Calculated properties

formula  space group  system  method  remark  substitution energy [eV]
monoclinic ZrHfGe2O8  C2  Sb on the Ge site (Sb_Ge) (site 2 of 2), 1 of 4 replaced  DFT (r2SCAN)  -  2.89
monoclinic LiBO2  -  N on the O site (N_O) (4-fold site), 1 of 16 replaced  SCAN  doubtful: it includes the strain energy of another functional's geometry  5.21
YInAlN3  P3m1  Ti substituting for Al, 1 in 9  DFT (r2SCAN)  -  -0.79
Ga4AlP2As3  Cm  Sb substituting for As (site 2 of 3), 1 in 9  SevenNet-l3i5 (machine-learned potential)  -  0.69
SiGe  Cm  Ga substituting for Si (site 2 of 4), 1 in 16  DFT-PBEsol  -  0.38
orthorhombic BaH2  -  Sr on the Ba site (Sr_Ba), 1 of 8 replaced  PET-OMat-S (machine-learned potential)  -  -0.03
monoclinic W2Nb2SSe7  Pm  As on the Se site (As_Se) (site 7 of 7), 1 of 14 replaced  optB88-vdW  doubtful: it includes the strain energy of another functional's geometry  1.67
vacancy-ordered double perovskite Rb2TiCl6  Fm-3m  Sb substituting for Ti, 1 in 4  DFT-PBE  -  4.30